First-principles data

zircon-type ZrSiO4(110)/hexagonal MoN(11-20) | r²SCAN+rVV10 (remark: an idealized interface; this method failed its lab check) | inverse interface capacitance with frozen ions: 0.1 m²/F | added equivalent oxide thickness with frozen ions: 0.0 Å
Mo(110)/CaF2(110) (fluorite type) interface | r²SCAN+rVV10 | spacing: 2.35 Å
Ia-3 Sc2O3(100) on Fm-3m PbS(100) | r²SCAN+rVV10 with HSE06 band edges | valence offset (film less substrate): -2.68 eV
P2/c ScTaO4(010) on R-3m Bi2Se3(0001) | r²SCAN+rVV10 | work of separation: 0.32 J/m² | shortest distance across: 3.00 Å | interface dipole: 0.20 eV
Sc3Ni on amorphous HfO2 | r²SCAN with HSE06 band edges (remark: a learned potential made the glass; doubtful) | hole barrier: 4.493 eV
Ge/ZnSe heterojunction, coherently strained to (110)-oriented Si0.0625Ge0.9375 | HSE06 + SOC (remark: this method failed a lab check: barrier for electrons) | electron barrier from the first layer into the second: 0.070 eV; vs lab value: the interface of Ge with ZnSe: conduction band offset = 0.51 eV (ZnSe's edge is the higher, average of several measurements, amorphous and crystalline Ge, photoemission)
P-4m2 CdZnTe2(100) [zincblende (110)] on R-3m TlBiTe2(10-14) | r²SCAN+rVV10 | work of separation: 0.47 J/m² | shortest distance across: 2.91 Å | interface dipole: 0.49 eV
film of D0a TaNi3(100) on monoclinic ZnV2O6(001) | r²SCAN+rVV10 with HSE06 band edges (remark: this method failed a lab check: a barrier's change between two metals on one substrate) | electron barrier: 0.55 eV | hole barrier: 3.03 eV
ZrSi2 on Si(110), with segregated In | r²SCAN with HSE06 band edges (remark: this method failed its lab check) | electron barrier: 0.60 eV | hole barrier: 0.52 eV
X1-La2SiO5(10-1)/tetragonal ZnP2(001) | r²SCAN+rVV10 | work of separation: 0.76 J/m² | shortest distance across: 2.02 Å | interface dipole: -1.04 eV
Ni3Sb on ZnO(000-1) | r²SCAN with HSE06 band edges (remark: this method failed its lab check) | electron barrier: 0.51 eV | hole barrier: 1.99 eV
ZrNi on InP(001) | r²SCAN | interface energy: -0.71 J/m²